rev-vdW-DF2 run on reaction AlH(CH3)2* → AlH(CH3)* + CH3* on Al/Sc-terminated Al3Sc(111) precovered with 2.5 (MeCp) per nm², 2.03 nm² cell (remark: the surface itself rearranges; may include a further rebuilding of the surface) finished: Al-C distance in the transition state (breaking bond) = 2.59 Å, magnitude of the transition state's imaginary frequency (rigid slab) = 151 cm-1, net Bader charge on the adsorbate in the transition state = -1.03 e, zero-point correction to the forward barrier = -0.03 eV
r²SCAN+rVV10 run on a shorted capacitor of wurtzite Al0.67Sc0.33N (0001) between Ta-ended TaN(111) electrodes, 8 cation planes thick, ordered alloy with zigzag chains of the rarer cation, rock-salt TaN strained to fit the film, abrupt single-domain model, polarized from bottom to top, with one N moved from the film's outermost layer into the electrode at the bottom interface, one per 55 Å², neutral cell, planes counted from the interface that the polarization points away from (remark: not checked against measurements; the electrode is strained by up to 5.4%; an electrode reconstructed) finished: defect-induced band shift relative to the Fermi level in cation plane 1 = 0.02 eV, defect-induced band shift relative to the Fermi level in cation plane 2 = 0.02 eV, defect-induced band shift relative to the Fermi level in cation plane 3 = 0.06 eV, defect-induced band shift relative to the Fermi level in cation plane 4 = 0.02 eV, defect-induced band shift relative to the Fermi level in cation plane 5 = -0.05 eV, defect-induced band shift relative to the Fermi level in cation plane 6 = -0.08 eV
r²SCAN+rVV10 run on β-Si3N4(0001) covered with OH (6.0 nm⁻²) and NH (6.0 nm⁻²), gain peak (mostly the symmetric C-H stretch of CH3 bonded to N) in the infrared difference spectrum (after less before, reacting groups only, field normal to the surface, 20 cm-1 line width) of the step O-H* + Hf(NMe2)4 → O-Hf(NMe2)3* + HNMe2, 1.5 nm² cell (remark: such values missed their lab check in r2SCAN+rVV10; the product may have lower forms) finished: harmonic wavenumber = 2957 cm-1
r²SCAN with a full core hole run on amorphous indium gallium oxide with an atomic In:Ga ratio of 2:1, O atom (of a hydroxyl; neighbours In at 2.19 Å (which has 6 O), In at 2.34 Å (6 O), In at 2.49 Å (6 O); H at 0.979 Å; 0.98 Å from the defect) at interstitial H (charge +1; as a hydroxyl; nearest metals In at 2.5 Å, In at 2.7 Å, In at 2.7 Å, In at 2.8 Å and In at 2.9 Å), 1 eV broadening, energy scale calibrated to ZnO's measured peak (remark: not checked against measurements; a learned potential made the glass) finished: peak cross-section of the O K-edge absorption (1st of 3 peaks) = 0.84 Mb, peak cross-section of the O K-edge absorption (2nd of 3 peaks) = 0.94 Mb, peak cross-section of the O K-edge absorption (3rd of 3 peaks) = 1.07 Mb